First-principles data

GaAlSb2 (P-4m2), Pd on Al's site, an ordered alloy | r2SCAN+rVV10 | Bader charge of the Pd atom (defect charge 0) -0.44 e | Bader charge of the Pd atom (defect charge -1) -0.44 e | Bader charge of the Pd atom (defect charge -2) -0.51 e